Formula & Case & Method & Remark & Free-surface segregation energy from a substitutional site in bulk TiSi2 (negative if bound) (solute on the TiSi2 fracture surface) [eV] \\
\hline
Mo substituting for Si at the coincidence interface of C54 TiSi2(001) with Si-terminated 3C-SiC(111) & solute coverage of one atom per 0.59 nm², surface unit cells matched 3:7, relative rotation 10.7°, 1.6% and 1% strain on SiC, a < b < c setting & r²SCAN & not checked against measurements; an idealized interface, with no sites tried inside the SiC & -2.09 \\
P substituting for Ti at the coincidence interface of C54 TiSi2(001) with Ru(0001) & one solute atom per 0.79 nm², matched at 1:3 surface cells, rotated by 29.9°, Ru strained by 2% and 1.4%, with a the shortest axis and c the longest & r²SCAN & not checked against measurements; an idealized interface, with no sites tried inside the Ru; the conductor would break within itself first & -3.85 \\